sodium hexatitanate (Na2Ti6O13) in C2/m, No. 12 by r²SCAN -> density 3.51 g/cm³, energy above competing phases -2 meV/atom, cohesive energy 6.36 eV/atom
(10-1)-oriented C6 Ta5 Zr1 surface in C2/m, No. 12 by r²SCAN -> surface energy 1.73 J/m²
(0001)-oriented Al3 Sc4 Zn1 surface in R-3m, No. 166 by r²SCAN -> work function 3.65 eV
AlSb3O6 in Cmc21 by r2SCANh, of the electrons alone, at long wavelengths -> birefringence 0.237, refractive index 2.045